DFT results

Formula & Symmetry & Theory & min. optical phonon freq. at Γ (imag. as negative) [cm-1] \\
\hline
TaNbRu$_{2}$Co$_{4}$ & #25 & MACE-MPA-0 (machine-learned potential) & 102.0 \\
LaKSeTe & #160 & PET-OMat-S (machine-learned potential) & 81.99 \\